HSE06 on r2SCAN geometries gives an O atom (bonded to 1 In, 1 Ga and 1 Zn; 3.70 Å from the defect) at interstitial H (charge +1; as a hydroxyl; nearest metals Ga at 2.4 Å, Zn at 2.8 Å, In at 2.8 Å, In at 3.4 Å and In at 3.5 Å) in amorphous 2:3:1 indium-gallium-zinc oxide (remark: such values missed their lab check; a learned potential made the glass) a quadrupole coupling C_Q of ¹⁷O of 6.91 MHz.

rev-vdW-DF2 gives the band of the O-H stretch of weakly hydrogen-bonded OH bonded to three Mg and Mo (2 modes per cell) at the reacting site after the step O-H* + MoO2Cl2 → O-MoO2Cl* + HCl on hydroxylated MgO(111), with 13.1 bridging OH per nm² (0.9 nm² cell) (remark: such values missed their lab check in r2SCAN+rVV10; the product may have lower forms) a harmonic wavenumber (intensity-weighted mean) of 3623 cm-1.

r2SCAN+rVV10 predicts that the reaction H(g) + H* → H2(g) (abstraction by a radical) at a surface C atom on H-covered diamond(001)-2×1 (1.01 nm² cell) (remark: not checked against measurements) has an adsorption energy before reaction (negative if bound) of -0.09 eV, a reaction energy (from the separated reactants to the separated products) of -0.09 eV, a reaction energy (from the separated reactants to the adsorbed products, before desorption) of -0.16 eV and a desorption energy of the gaseous product of 0.06 eV.

r2SCAN+rVV10 gives a neutral Sn atom on Si's site in H-covered Si(001)-2×1, strained by −3.0% in its plane (2.22 nm² cell) a change in the cell's outward dipole (with Sn in the top atomic layer, from the slab with Sn in the ninth atomic layer) of 0.01 e Å, a change in the cell's outward dipole (with Sn in the second atomic layer, from the slab with Sn in the ninth atomic layer) of 0.01 e Å, a change in the cell's outward dipole (with Sn in the third atomic layer (between the dimer rows), from the slab with Sn in the ninth atomic layer) of 0.01 e Å, a change in the cell's outward dipole (with Sn in the third atomic layer (under a dimer row), from the slab with Sn in the ninth atomic layer) of -0.02 e Å, a change in the cell's outward dipole (with Sn in the fourth atomic layer (between the dimer rows), from the slab with Sn in the ninth atomic layer) of 0.00 e Å and a change in the cell's outward dipole (with Sn in the fourth atomic layer (under a dimer row), from the slab with Sn in the ninth atomic layer) of -0.02 e Å.